Computed values

Formula & Space group & Case & Theory & Remark & Result \\
\hline
Bi₂Ti₂O₇ & No. 92 & - & DFT (r2SCAN) & - & ΔEf -2.40 eV/atom \\
Zn₅Te₄Se & No. 82 & - & DFT (r2SCAN) & - & crystal density 5.57 g/cm³; formation energy ΔEcp relative to the most competing phases 9 meV per atom; cohesive energy per atom 2.51 eV/atom \\
Li₁₀Ba₅Ge₄SiO₂₀ & No. 82 & - & DFT (r2SCAN) & - & ΔEf -2.46 eV/atom \\
Pt₃B (112̄1) & No. 182 & - & RPBE & - & surface energy per unit area 1.19 J m⁻² \\
FeMo₃S₄ & No. 2 & - & DFT (r2SCAN) & - & net spin moment 0.00 μB/atom \\
NaGaO₂ & No. 33 & - & r²SCAN+rVV10 & - & net spin moment 0.00 μB/atom \\
KTl3Zn2B4O10 & P-1 & - & DFT (r2SCAN) & - & mean sound velocity (Debye average) 1.23 km s⁻¹; max. P-wave velocity VP over all directions 3.95 km s⁻¹; minimum acoustic velocity v_min over all propagation directions 0.55 km s⁻¹; acoustic impedance Z (polycrystal) 13.6 MRayl; Cahill minimum thermal conductivity κ_min at 300 K 0.43 W/mK \\
ZrOsB (101̄0) & No. 189 & - & DFT (r2SCAN) & - & surface energy per unit area 3.35 J m⁻² \\
CuTaW3Mo3S14 & R3 & - & r²SCAN+rVV10 & - & average volume per atom 18.1 Å3/atom \\
(CO₂)(TeF₆) & No. 148 & (022̄1) face & r²SCAN+rVV10 & - & surface energy per unit area 0.11 J m⁻² \\
LaLuI₆ & No. 146 & - & hybrid DFT (HSE06) & - & calculated minimum direct energy gap 4.32 eV; crystal density 4.33 g/cm³; formation energy ΔEcp relative to the most competing phases 12 meV per atom \\
Mg₃Pt₃Au₂Be (101̄0) & No. 189 & - & DFT (r2SCAN) & - & surface energy per unit area 1.24 J m⁻² \\
NiCu₂In₅Sn & No. 156 & - & DFT (r2SCAN) & −1.02 eV on another face & r2SCAN Ead(COOH) -0.51 eV \\
Ca₈Hf₃GeO₁₆ & No. 11 & - & HSEsol & - & crystal density 5.51 g/cm³ \\
Ag16PdTa14WO48 & R-3 & - & r²SCANh & - & net spin moment 0.00 μB/atom \\
Mg₈Te₇S & No. 215 & - & r²SCAN+rVV10 & - & modulus of rigidity 14 GPa; elastic modulus 37 GPa \\
Sc₈Ag₄Ga₃Sn & No. 221 & - & DFT-PBEsol & - & crystal density 6.01 g/cm³; formation energy ΔEcp relative to the most competing phases 23 meV per atom; DOS at EF 0.87 per eV per atom \\
LiMg2AlS4 & Pmn21 & - & DFT (r2SCAN) & - & calculated minimum direct energy gap 4.54 eV \\
RbKTa₂Te₂O₁₂ (011) & No. 44 & - & DFT (r2SCAN) & may be polar & surface energy per unit area 1.50 J m⁻² \\
Ta2MoC3 & P63/mmc & - & DFT (r2SCAN) & - & average volume per atom 10.8 Å3/atom \\
Zr₂SbSe₆ & No. 162 & - & r²SCAN+rVV10 & - & net spin moment 0.00 μB/atom \\
In₃Ga₈CmF₃₆ & No. 150 & - & DFT (r2SCAN) & - & crystal density 4.94 g/cm³; formation energy ΔEcp relative to the most competing phases 37 meV per atom; cohesive energy per atom 4.32 eV/atom \\
LiInP₂Se₆ & No. 163 & - & hybrid DFT (HSE06) & - & calculated Eg 1.93 eV \\
W₄H(N₂)(N₃)₂₃ & No. 1 & - & HSE06+D3 & - & ΔEf 0.66 eV/atom \\